Task: estimate the DD-RSH-CAM result for a Ce substitutional on Al in CuAu-ordered AlGaAs2 in P-4m2 (an ordered alloy) (remark: this charge state isn't settled).
Answer: shortest Ce–As separation, defect charge +1 2.81 angstrom, distance of the Ce atom from the lattice site, charge +1 0.79 angstrom, shortest Ce–As separation, defect charge 0 2.80 angstrom and distance of the Ce atom from the lattice site, charge 0 0.08 angstrom